Simulation summary

With r²SCAN, we obtain for SrLuScO<sub>4</sub> (space group No. 36) a formation enthalpy of -3.60 eV atom⁻¹.

With r²SCAN, we obtain for ZnSi<sub>2</sub>As<sub>2</sub> (space group No. 141) a formation enthalpy of -0.18 eV atom⁻¹.